Simulation summary

Q: What does vdW-DF3-opt2 give for a neutral rhodium-site vacancy (V_Rh) in Sc-Rh-Ag compound Sc3Rh2Ag (space group No. 123) (24-atom simulation cell)?
A: The N(E) within ~0.4 eV of EF is 0.743 states/eV per atom.